Crystal; Space group; Method; Remark; Result
orthorhombic Al3Ga2P3Sb2; Imm2; GGA-PBEsol; -; "hole effective mass (harmonic mean over directions) 0.332 m₀; Hill-averaged shear modulus G_H 39.20 GPa; E_VRH 98.96 GPa; Hill-averaged Poisson ratio 0.262; empirical Vickers hardness estimate 5.919 GPa"
CrAlH6; R-3; GGA-PBEsol; doubtful; hole effective mass (harmonic mean over directions) 2.305 m₀